{"formula": "rhombohedral Ba2BiTaO6", "xc": "r²SCAN+D3(BJ)-ATM", "static εr": 98}
{"formula": "VGeP", "sg": "P4/nmm", "case": "at the lattice parameters of TaGeP", "xc": "DFT (PBEsol)", "wavenumber of the lowest-lying optical phonon at the Brillouin zone centre (negative if imaginary) [cm-1]": 65.46}